{"formula": "manganese platinum nitride (Mn₃PtN)", "sg": "No. 115", "xc": "PBEsol+SOC", "calculated E_g [eV]": 0.00}
{"formula": "Ba-Mg-Pd-In compound BaMgPd₂In₂", "sg": "No. 164", "xc": "LDA", "remark": "without LO-TO splitting", "highest Γ-point phonon frequency [cm^-1]": 248}
{"formula": "CsKYInCl₆", "sg": "No. 146", "xc": "PBEsol", "G_H [GPa]": 4.39, "Hill Young's modulus E_H [GPa]": 12.09, "elastic stiffness coefficient c11 [GPa]": 28.66, "elastic stiffness coefficient c12 [GPa]": 17.92, "elastic stiffness coefficient c13 [GPa]": 12.08}
{"formula": "Rh", "sg": "No. 139", "xc": "HSE06", "mean density of states in a window of roughly ±0.2 eV centred on E_F [states/eV per atom]": 0.777, "⟨v_F⟩ [10⁵ m/s]": 9.447}
{"formula": "BaCaMg", "sg": "I4mm", "case": "+1% biaxial strain in the (110) plane", "xc": "LDA", "mean density of states in a window of roughly ±0.2 eV centred on E_F [states/eV per atom]": 1.074, "⟨v_F⟩ [10⁵ m/s]": 3.219, "E_strain [meV atom⁻¹]": 1.064, "average in-plane normal stress (+ tensile, − compressive) [GPa]": 0.433}
{"formula": "Pd3Pt5Ag", "sg": "Imm2", "xc": "HSE12s", "calculated E_g [eV]": 0.00}
{"formula": "Cs₂RbPF₆", "sg": "No. 225", "case": "cell parameters taken from Cs₂RbAsF₆", "xc": "HSE06", "calculated smallest direct gap [eV]": 5.131}
{"formula": "Fe-Pt-Ni compound FePt₂Ni", "sg": "No. 123", "case": "-2.25% [001] uniaxial strain", "xc": "HSEsol", "calculated E_g [eV]": 0.00}
{"formula": "titanium germanide (TiGe)", "sg": "No. 187", "xc": "HSE06", "magnetization M [μ_B/atom]": 0.51}
{"formula": "SrGeF₆", "sg": "No. 225", "xc": "SCAN+rVV10", "E_f [eV per atom]": -3.30}
{"formula": "lead silicide (Pb₅Si₃)", "sg": "No. 8", "xc": "PET-OMAD-S (machine-learned potential)", "E_f [eV per atom]": 0.43}
{"formula": "calcium tungsten oxide (Ca₃W₂O₉)", "sg": "No. 166", "xc": "SOGGA", "V/N [A^3/atom]": 11.8}
{"formula": "CdCu₂SiSe₄", "sg": "No. 121", "xc": "r2SCAN", "mass density [g/cm^3]": 5.409, "average nearest-neighbor distance [Å]": 2.378, "a-axis lattice constant [Å]": 5.735, "c-axis lattice parameter [Å]": 10.89, "average of the 4 shortest interatomic distances from the Cd site [Å]": 2.664}
{"formula": "francium rubidium hydride (Fr₂RbH₃)", "sg": "No. 139", "xc": "HSE06", "calculated E_g [eV]": 3.06}
{"formula": "scandium titanium nitride (ScTi₂N₃)", "sg": "No. 164", "xc": "PBEsol", "remark": "doubtful: two programs disagree under PBEsol", "E_f [eV per atom]": -1.99}
{"formula": "Zr₃Si₄C₇", "sg": "No. 160", "xc": "vdW-DF3-opt2", "E_f [eV per atom]": -0.07}